Simulation summary

r²SCAN predicts that tetragonal PdNi2MgN [P4/mmm] has a resistivity times mean free path along worst axis of 26.2 ×10⁻¹⁶ Ω m². r²SCAN gives hexagonal Cu2MgBa [P63/mmc] a states at the Fermi level of 0.57 per eV per atom.